Calculated properties

With HISS, we obtain for Cl on O's site in amorphous InGaZnO4 (at an O site originally bonded to Ga at 1.92 Å, Zn at 1.94 Å, Zn at 1.99 Å, Zn at 2.06 Å) (remark: a learned potential made the glass; not checked against measurements; one site in one model) a Fermi level, counted upwards from the conduction band minimum, at which the ion takes two electrons and parts into a neutral O vacancy and a distant ion (charge +1) of 0.74 eV. With HSE06 hybrid DFT, we obtain for fluorine incorporated in place of oxygen in an amorphous In-Zn-O network (In-to-Zn ratio of 1 to 3) (at an O site with original bond lengths of 1.95, 2.00 and 2.03 Å (Zn–O) and 2.05 Å (In–O)) (remark: a learned potential made the glass; not checked against measurements; one site in one model; includes a lasting rearrangement of the glass) a Fermi level, counted upwards from the conduction band minimum, at which the ion takes two electrons and parts into a neutral O vacancy and a distant ion (charge +1) of 0.58 eV. With HSE06 hybrid DFT, we obtain for one F atom replacing one O atom in amorphous In-Ga-Zn oxide (In:Ga:Zn atomic ratio 1:3:6) (oxygen site, original nearest neighbors: Ga 1.84 Å, Zn 1.99 Å, Zn 2.01 Å, Zn 2.07 Å) (remark: a learned potential made the glass; not checked against measurements; one site in one model) a Fermi level, counted upwards from the conduction band minimum, at which the ion takes two electrons and parts into a neutral O vacancy and a distant ion (charge +1) of 0.47 eV. Calculations on fluorine incorporated in place of oxygen in an amorphous In-Ga-O network (In-to-Ga ratio of 1 to 5) (O site originally coordinated by three Ga atoms at 1.85, 1.90 and 1.91 Å) with HISS (remark: a learned potential made the glass; not checked against measurements; one site in one model) yield a Fermi level, counted upwards from the conduction band minimum, at which the ion takes two electrons and parts into a neutral O vacancy and a distant ion (charge +1) of -0.07 eV. Calculations on one Cl atom replacing one O atom in amorphous In-Ga-Zn oxide (In:Ga:Zn atomic ratio 2:1:2) (at an O site with original Zn–O bonds of 2.03 and 2.08 Å and In–O bonds of 2.11 and 2.25 Å) with r2SCAN meta-GGA (remark: a learned potential made the glass; not checked against measurements; one site in one model; a lower form exists; includes a lasting rearrangement of the glass) yield a Fermi level, counted upwards from the conduction band minimum, at which the ion takes two electrons and parts into a neutral O vacancy and a distant ion (charge +1) of 0.96 eV. With HSE06 hybrid DFT, we obtain for one F atom replacing one O atom in amorphous In-Ga-Zn oxide (In:Ga:Zn atomic ratio 1:2:1) (oxygen position formerly bound to two gallium atoms at 1.84 and 1.93 Å, indium at 2.10 Å and zinc at 2.30 Å) (remark: a learned potential made the glass; not checked against measurements; one site in one model) a Fermi level, counted upwards from the conduction band minimum, at which the ion takes two electrons and parts into a neutral O vacancy and a distant ion (charge +1) of 0.26 eV. Calculations on fluorine incorporated in place of oxygen in an amorphous Ga-Zn-O network (Ga-to-Zn ratio of 2 to 1) (in place of an O atom that had two Ga neighbors at 1.81 and 1.88 Å and one Zn neighbor at 1.99 Å) with HISS (remark: a learned potential made the glass; not checked against measurements; one site in one model; includes a lasting rearrangement of the glass) yield a Fermi level, counted upwards from the conduction band minimum, at which the ion takes two electrons and parts into a neutral O vacancy and a distant ion (charge +1) of -0.34 eV. With HSE06 (relaxed in HSE06), we obtain for chlorine incorporated in place of oxygen in an amorphous In-Zn-O network (In-to-Zn ratio of 1 to 2) (at an O site with original Zn–O bonds of 2.02 and 2.04 Å and In–O bonds of 2.09 and 2.16 Å) (remark: a learned potential made the glass; not checked against measurements; one site in one model) a Fermi level, counted upwards from the conduction band minimum, at which the ion takes two electrons and parts into a neutral O vacancy and a distant ion (charge +1) of 0.35 eV. Calculations on fluorine incorporated in place of oxygen in an amorphous In-Ga-O network (In-to-Ga ratio of 1 to 1) (O site originally coordinated by three Ga atoms at 1.85, 1.88 and 2.04 Å) with r2SCAN meta-GGA (remark: a learned potential made the glass; not checked against measurements; one site in one model; includes a lasting rearrangement of the glass) yield a Fermi level, counted upwards from the conduction band minimum, at which the ion takes two electrons and parts into a neutral O vacancy and a distant ion (charge +1) of 1.03 eV. With HSE06 (relaxed in HSE06), we obtain for one F atom replacing one O atom in amorphous In-Ga-Zn oxide (In:Ga:Zn atomic ratio 2:1:3) (former O site (originally 3 × In at 2.05/2.28/2.29 Å, 1 × Zn at 2.16 Å)) (remark: a learned potential made the glass; not checked against measurements; one site in one model) a Fermi level, counted upwards from the conduction band minimum, at which the ion takes two electrons and parts into a neutral O vacancy and a distant ion (charge +1) of 0.73 eV.